Simulation summary

- B1 CaSe, (110) surface plane, CaSe termination above CaSe, from the bulk band edges: HSE06 IP 5.27 eV
- Cu2CdSiSeS3 (Cm), (111) surface plane, Cu termination above S, from the bulk band edges: HSE06 IP 5.99 eV
- CrAsO4 (Imma), (100) surface plane, O (out of 3 O) termination above CrAsO2, from the bulk band edges: r2SCAN+U IP 8.45 eV
- X2-Y2SiO5 (C2/c), (10-1) surface plane, O termination above O and Y, from the bulk band edges: HSE06 IP 8.10 eV
- BiO2 (C2/c), (110) surface plane, a half-occupied layer of Bi termination above O, from the bulk band edges: HSE06 IP 6.29 eV
- BiZrO4 (P-1), (001) surface plane, O termination above BiO, from the bulk band edges: r2SCAN IP 6.20 eV
- CaCo2F6 (P-31m), (11-20) surface plane, 2 F termination above F, from the bulk band edges: HSE06 IP 7.59 eV
- Y2Be2GeO7 (P-421m), (101) surface, ending in BeO (out of BeO2) over O (out of BeO2) and YO, from the bulk band edges: r2SCAN IP 7.44 eV
- SrAgBiSe3 (P21/m), (10-1) surface, ending in Sr over Se, from the bulk band edges: HSE06 IP 3.89 eV
- Zn(N3)2 (P21/c), (010) surface, ending in N over N, from the bulk band edges: r2SCAN+rVV10 IP 7.35 eV
- Cd5TeS4 (R3m), (11-20) surface, ending in Cd5TeS4 over Cd5TeS4, from the bulk band edges: r2SCAN+rVV10 IP 5.02 eV
- KAlSiO4 (P31c), (11-20) surface plane, O termination above KAlSiO, from the bulk band edges: r2SCAN IP 8.05 eV
- BiSb7Te12 (C2/m), (001) surface, ending in 8 Te over BiSb7, from the bulk band edges: r2SCAN+rVV10 IP 4.70 eV
- Ca3Ga2P4 (C2/c), (100) surface plane, a half-occupied layer of Ca termination above P, from the bulk band edges: r2SCAN IP 2.34 eV
- CdC6O4Cl2·3H2O (C2/c), (010) surface, ending in 2 H over half a plane of O4H4 and 2 Cl, from the bulk band edges: r2SCAN+rVV10 IP 5.48 eV
- Ba4HfTi3O12 (I4mm), (100) surface, ending in HfTi3O8 over Ba4O4, from the bulk band edges: r2SCAN IP 6.58 eV
- TlCdBr3 (Pnma), (101) surface plane, Tl termination above Br, Tl, Br, Br and Cd, from the bulk band edges: HSE06 IP 5.33 eV
- CuScW2O8 (P-1), (1-11) surface plane, O termination above O and O, from the bulk band edges: r2SCAN IP 5.87 eV
- LiTaO3 (Pnma), (011) surface plane, a half-occupied layer of O termination above a half-occupied layer of Li, a half-occupied layer of O and TaO, from the bulk band edges: r2SCAN IP 7.91 eV
- AgGaTeS (Cc), (010) surface plane, Ag termination above Te, from the bulk band edges: r2SCAN+rVV10 IP 5.42 eV
- BaIrSbO6 (P312), (0001) surface plane, a half-occupied layer of Ba termination above 3 O, from the bulk band edges: r2SCAN IP 2.92 eV
- CdSb2 (I4122), (110) surface plane, a half-occupied layer of Cd termination above 2 Sb, from the bulk band edges: HSE06 IP 4.56 eV
- Ba2SmNbO6 (Fm-3m), (111) surface plane, a half-occupied layer of Sm termination above Ba, from the bulk band edges: r2SCAN (remark: 4f levels left out) IP 3.19 eV
- MgP4 (P21/c), (001) surface plane, Mg termination above P, from the bulk band edges: r2SCAN IP 4.09 eV
- Ca2Fe7O11 (C2/m), (110) surface plane, O (out of FeO2) termination above Fe, from the bulk band edges: HSE06 IP 4.40 eV
- MgNi2O3 (Immm), (101) surface plane, NiO termination above MgO, from the bulk band edges: r2SCAN+U IP 5.58 eV
- Fe3O4 (Cmcm), (001) surface, ending in O over Fe, from the bulk band edges: r2SCAN+U IP 5.54 eV
- K2LiAlH6 (R-3m), (0001) surface plane, a half-occupied layer of Li termination above K, from the bulk band edges: HSE06 IP 3.91 eV
- Cs3AlP2 (P21/c), (100) surface plane, Cs termination above Cs, from the bulk band edges: r2SCAN+rVV10 (remark: The ionisation energy lies outside the usual range, so it may be wrong) IP 2.03 eV
- BiCoO(AsO4) (P-1), (010) surface, ending in half a plane of O over Co, from the bulk band edges: HSE06 IP 7.22 eV
- La7GdO12 (I212121), (011) surface plane, Gd termination above 3 O, from the bulk band edges: r2SCAN IP 4.64 eV
- ordered ZnSe0.75S0.25 (P-43m), (100) surface plane, a half-occupied layer of Zn termination above 2 Se, from the bulk band edges: HSE06 IP 5.98 eV